We ran r2SCAN+rVV10 on Si2Cl6 adsorbed on bare hexagonal La2O3(0001) (coverage 0.83 per nm², intact) (remark: at best metastable, as a reacted form is lower in r2SCAN+rVV10) and found that its deformation energy of the surface is 1.10 eV, its deformation energy of the adsorbate is 2.67 eV, its E_int between the deformed adsorbate and surface is -5.92 eV and its ΔEc,nl on adsorption (nonlocal dispersion term) is -0.52 eV.
We ran r2SCAN+rVV10 on GaMe3 adsorbed on Pt(111), with a quarter layer of O in fcc hollows (2×2) (associative (non-dissociative) adsorption at 0.94 nm⁻²) (remark: at best metastable, as a reacted form is lower in r2SCAN+rVV10) and found that its deformation energy of the surface is 0.06 eV, its deformation energy of the adsorbate is 0.15 eV, its E_int between the deformed adsorbate and surface is -1.26 eV and its ΔEc,nl on adsorption (nonlocal dispersion term) is -0.52 eV.
We ran r2SCAN+rVV10 on tetrakis(dimethylamino)tin(IV) adsorbed on clean nickel(111) (associative (non-dissociative) adsorption at 1.20 nm⁻²) and found that its deformation energy of the surface is 0.25 eV, its deformation energy of the adsorbate is 2.70 eV, its E_int between the deformed adsorbate and surface is -6.35 eV and its ΔEc,nl on adsorption (nonlocal dispersion term) is -1.38 eV.
When iPrOH adsorbed on amorphous HfO2 with 6.7 F per nm² (associative (non-dissociative) adsorption at 0.84 nm⁻²) is calculated with r2SCAN+rVV10 (remark: one small patch, and a learned potential made the glass; the surface is metastable, as it has a lower form; a bond of the surface opens), the deformation energy of the surface is 0.35 eV, the deformation energy of the adsorbate is 0.08 eV, the E_int between the deformed adsorbate and surface is -2.09 eV and the ΔEc,nl on adsorption (nonlocal dispersion term) is -0.25 eV.
We ran r2SCAN+rVV10 on HNMe2 adsorbed on hydroxylated monoclinic ZrO2(-111), with 2.3 terminal OH, 2.3 bridging OH and 2.3 H2O per nm² (coverage 0.75 per nm², intact) and found that its deformation energy of the surface is 0.24 eV, its deformation energy of the adsorbate is 0.04 eV, its E_int between the deformed adsorbate and surface is -1.55 eV and its ΔEc,nl on adsorption (nonlocal dispersion term) is -0.33 eV.
We ran r2SCAN+rVV10 on CoCp(CO)2 adsorbed on Si(111), with one Cl on each top Si atom (associative (non-dissociative) adsorption at 0.87 nm⁻²) and found that its deformation energy of the surface is 0.00 eV, its deformation energy of the adsorbate is 0.00 eV, its E_int between the deformed adsorbate and surface is -0.43 eV and its ΔEc,nl on adsorption (nonlocal dispersion term) is -0.31 eV.
We ran r2SCAN+rVV10 on dicobalt hexacarbonyl tert-butylacetylene adsorbed on hydroxylated bixbyite In2O3(111), with 3.4 bridging OH per nm² (associative (non-dissociative) adsorption at 0.56 nm⁻²) (remark: a bond of the surface opens) and found that its deformation energy of the surface is 4.42 eV, its deformation energy of the adsorbate is 2.83 eV, its E_int between the deformed adsorbate and surface is -8.52 eV and its ΔEc,nl on adsorption (nonlocal dispersion term) is -0.81 eV.
When aniline adsorbed on zinc-blende ZnS(110), with one H2S for each top Zn, a third of them split into SH and H (coverage 0.82 per nm², intact) is calculated with r2SCAN+rVV10 (remark: at best metastable, as a reacted form is lower in r2SCAN+rVV10), the deformation energy of the surface is 0.05 eV, the deformation energy of the adsorbate is 0.01 eV, the E_int between the deformed adsorbate and surface is -0.68 eV and the ΔEc,nl on adsorption (nonlocal dispersion term) is -0.32 eV.
We ran r2SCAN+rVV10 on BCl3 adsorption on AlN(10-10) bearing Al–NH2 and N–H terminations, one per top atom (associative (non-dissociative) adsorption at 1.08 nm⁻²) and found that its deformation energy of the surface is 0.65 eV, its deformation energy of the adsorbate is 1.65 eV, its E_int between the deformed adsorbate and surface is -4.04 eV, its ΔEc,nl on adsorption (nonlocal dispersion term) is -0.38 eV, its change in zero-point vibrational energy on adsorption is 0.03 eV and its highest harmonic wavenumber of the adsorbate is 936 1/cm.
We ran r2SCAN+rVV10 on MoF6 on a free-standing WS2 monolayer (associative (non-dissociative) adsorption at 0.72 nm⁻²) (remark: the gap nearly closes, so it's sensitive to the cell and method) and found that its deformation energy of the surface is 0.00 eV, its deformation energy of the adsorbate is 0.00 eV, its E_int between the deformed adsorbate and surface is -0.34 eV and its ΔEc,nl on adsorption (nonlocal dispersion term) is -0.23 eV.
When ZnEt2 adsorbed on GaAs(100)-(2×2), ending in As-S pairs (associative (non-dissociative) adsorption at 0.78 nm⁻²) is calculated with r2SCAN+rVV10 (remark: at best metastable, as a reacted form is lower in r2SCAN+rVV10), the deformation energy of the surface is 0.01 eV, the deformation energy of the adsorbate is 0.03 eV, the E_int between the deformed adsorbate and surface is -0.89 eV and the ΔEc,nl on adsorption (nonlocal dispersion term) is -0.45 eV.
We ran r2SCAN+rVV10 on Hf(NMe2)4* on bare Ag(111) (associative (non-dissociative) adsorption at 0.87 nm⁻²) and found that its deformation energy of the surface is 0.08 eV, its deformation energy of the adsorbate is 0.75 eV, its E_int between the deformed adsorbate and surface is -2.40 eV and its ΔEc,nl on adsorption (nonlocal dispersion term) is -1.12 eV.
We ran r2SCAN+rVV10 on RuCp2 adsorbed on chlorinated α-Al2O3(0001), with 5.1 terminal Cl and 5.1 bridging OH per nm² (associative (non-dissociative) adsorption at 0.73 nm⁻²) and found that its deformation energy of the surface is 0.00 eV, its deformation energy of the adsorbate is 0.00 eV, its E_int between the deformed adsorbate and surface is -0.33 eV and its ΔEc,nl on adsorption (nonlocal dispersion term) is -0.28 eV.
When PH3 on the bare Ge(111) (2×2) adatom–rest-atom surface (associative (non-dissociative) adsorption at 0.60 nm⁻²) is calculated with r2SCAN+rVV10, the deformation energy of the surface is 0.00 eV, the deformation energy of the adsorbate is 0.01 eV, the E_int between the deformed adsorbate and surface is -0.35 eV, the ΔEc,nl on adsorption (nonlocal dispersion term) is -0.16 eV, the change in zero-point vibrational energy on adsorption is 0.03 eV and the highest harmonic wavenumber of the adsorbate is 2395 1/cm.
We ran r2SCAN+rVV10 on bis(ethylcyclopentadienyl)ruthenium on pristine titanium (0001) (associative (non-dissociative) adsorption at 0.84 nm⁻²) (remark: partly dissociated, with a bond stretched by over 18%; may include a change of the slab's magnetic state; the slab's magnetism is unchecked; the slab's magnetism is probably much exaggerated; at best metastable, as a reacted form is lower in r2SCAN+rVV10) and found that its deformation energy of the surface is 1.89 eV, its deformation energy of the adsorbate is 11.06 eV, its E_int between the deformed adsorbate and surface is -17.93 eV and its ΔEc,nl on adsorption (nonlocal dispersion term) is -1.30 eV.